Simulation summary

ωB97M-V/SMD//B3LYP-D4 with no outer waters run on aqueous [Au(C2H4NO2)(OH)(H2O)]⁺, square planar, singlet, ligand bound by 1 amine N and 1 carboxyl O; ligand, in any protonation state: glycinate finished: partial charge on Au from IAO population analysis = 1.47 e, glycinate group charge from IAO analysis = -0.21 e, partial charge on the hydroxide ligand from intrinsic atomic orbital analysis = -0.50 e, net charge on the water ligand from IAO population analysis = 0.24 e, most positive IAO partial charge among the hydrogen atoms = 0.465 e